Computed values

Task: estimate the r²SCAN result for Mg5Zn3S4Se4 (Cm) (cell parameters taken from Cd5Zn3S4Se4).
Answer: hole mass (harmonic mean over directions) 0.586 m_e